DFT results

rhombohedral dibismuth triselenide [R$\bar{3}$m]
functional: r2SCAN+D4
calculated monolayer E$_{g}$,dir − E$_{g}$: 0.35 eV
IP of the freestanding monolayer: 6.19 eV
vacuum level difference across the freestanding monolayer: 0.00 eV
calculated band gap increase from bulk to freestanding monolayer: 0.52 eV
net magnetic moment per unit area of a freestanding monolayer: 0 μB per nm²